{"formula": "Al2PAs", "sg": "R3m", "case": "-1.5% uniaxial strain along [0001]", "xc": "DFT-PBE", "unit-cell parameter a [Å]": 3.984, "lattice parameter c [Å]": 19.16, "crystal density [g/cm³]": 3.023, "mean nearest-neighbour distance [Å]": 2.399, "minimum first-shell distance around Al [Å]": 2.368, "longest Al–X distance (X = first-shell neighbor) [Å]": 2.457}
{"formula": "TaSi5Ge6", "sg": "P-4m2", "case": "at 6 GPa", "xc": "DFT-PBEsol", "unit-cell parameter a [Å]": 3.813, "lattice parameter c [Å]": 16.87, "crystal density [g/cm³]": 5.126, "mean nearest-neighbour distance [Å]": 2.357, "minimum first-shell distance around Ge [Å]": 2.342, "longest Ge–X distance (X = first-shell neighbor) [Å]": 2.497}
{"formula": "cubic perovskite PbVO3", "case": "spins alternating (001) planes", "xc": "DFT-PBE", "unit-cell parameter a [Å]": 3.899, "crystal density [g/cm³]": 8.577, "mean nearest-neighbour distance [Å]": 2.107}
{"formula": "MoSn2S2Se4", "sg": "P-3m1", "case": "at 3 GPa", "xc": "rev-vdW-DF2", "unit-cell parameter a [Å]": 3.609, "lattice parameter c [Å]": 17.16, "crystal density [g/cm³]": 6.119, "mean nearest-neighbour distance [Å]": 2.600, "minimum first-shell distance around Sn [Å]": 2.574, "longest Sn–X distance (X = first-shell neighbor) [Å]": 2.668}
{"formula": "α-MnTe", "sg": "P63/mmc", "xc": "DFT-PBE", "unit-cell parameter a [Å]": 4.109, "lattice parameter c [Å]": 6.448, "crystal density [g/cm³]": 6.431, "mean nearest-neighbour distance [Å]": 2.868, "expt.": "a = 4.12, c = 6.7 Å (NiAs type, composition may deviate from nominal), density = 6 g/cm³ (hexagonal, 298 K)"}
{"formula": "lanthanum yttriate (LaYO3)", "sg": "P3m1", "xc": "DFT-PBE", "unit-cell parameter a [Å]": 3.812, "lattice parameter c [Å]": 6.049, "crystal density [g/cm³]": 6.017, "mean nearest-neighbour distance [Å]": 2.329}
{"formula": "InBPSb", "sg": "R3m", "case": "at 6 GPa", "xc": "DFT-PBEsol", "unit-cell parameter a [Å]": 3.808, "lattice parameter c [Å]": 19.24, "crystal density [g/cm³]": 5.739, "mean nearest-neighbour distance [Å]": 2.149, "minimum first-shell distance around In [Å]": 2.438, "longest In–X distance (X = first-shell neighbor) [Å]": 2.727}
{"formula": "Cu2CrF6", "sg": "P42/mnm", "xc": "PBE+U", "unit-cell parameter a [Å]": 4.788, "lattice parameter c [Å]": 9.649}